DFT results

Task: estimate the HSE06 result for the Na_i defect in lead zirconate (space group Pbam) (remark: this charge state isn't settled).
Answer: distance from the Na atom to its nearest neighbour, O (charge -1) 2.19 Å